CoUSrBaO<sub>6</sub> (space group F-43m)
functional: PBEsol+U
remark: doubtful
N(E) within ~0.4 eV of E<sub>F</sub>: 0.404 states/eV per atom
near-E<sub>F</sub> spin polarization: -83.08 %

Ti3Sn (space group Cmcm), (110) surface, 10.0 Å film
functional: HSEsol
remark: doubtful: it includes the strain energy of another functional's geometry
specific surface energy: 1.76 J m-2

NiPdFe (space group I4mm), (1 0 0) slab, 5.2 Å thick film
functional: r2SCAN
total magnetic moment per atom: 1.44 Bohr magnetons per atom

CuCo2Ge2 (space group P2/c), In substituting for Ge (9-fold site), 1 in 12
functional: r2SCAN+rVV10
N(E) within ~0.4 eV of E<sub>F</sub>: 0.472 states/eV per atom
near-E<sub>F</sub> spin polarization: -6.03 %
net spin magnetization integrated over the cell: 5.277 μB
maximum site-projected spin moment: 0.848 μB

RhPoBr (space group C2/m)
functional: BEEF-vdW
atomic volume: 28.5 Å³/atom

La2NiAu2 (space group C2/m), (010) surface, 8.0 Å film
functional: TASK
N(E) within ~0.2 eV of E<sub>F</sub>: 0.549 states/eV per atom

L12 TaCo3 (space group Pm-3m), Sb substituting for Co, 1 in 24
functional: HSE06
remark: doubtful: it includes the strain energy of another functional's geometry
ΔE<sub>sub</sub>: 0.54 eV

Rh<sub>2</sub>PtS<sub>4</sub> (space group I4<sub>1</sub>/amd), substitutional Bi on the S site, 1 out of 16
functional: r2SCAN+SOC
remark: doubtful: it includes the strain energy of another functional's geometry
ΔE<sub>sub</sub>: 1.35 eV